Simulation summary

Ir3RhAl6 (P3m1, #156), neutral Ir-site vacancy (site 2 of 3), 30-atom supercell
functional: TPSS
N(E) within ~0.4 eV of EF: 0.445 states/eV per atom

HfTi4C2N3 (I4mm)
functional: GGA-PBEsol
formation enthalpy: -1.5 eV/atom

Li2CuAsS4 (I-42m, #121), Cl atom occupying a S lattice site, 1 in every 20 substituted
functional: vdW-DF2
total magnetic moment per cell: 0.999 μB
max. atomic spin moment ms: 0.136 μB

monoclinic distrontium silicate, Hf atom occupying a Sr lattice site (8-fold site), 1 in every 8 substituted
functional: r2SCAN meta-GGA
remark: doubtful: differences from other cells or methods may come from unequal k-meshes, smearings or other settings
max. atomic spin moment ms: 0.710 μB